mixed H/Cl-terminated Si(100)-(2×1), made from the one-H-per-dimer-atom surface by replacing 3.4 H per nm² with Cl, 1.18 nm² supercell by r2SCAN+rVV10 (remark: from a provisional projection) => back-bond strength as mean ICOHP before modification, Si–Si bonds that stay intact at surface Si bonding to 1 added Cl -5.35 eV, ICOHP_avg,after of retained Si–Si back bonds for surface Si coordinated by 1 added Cl -5.31 eV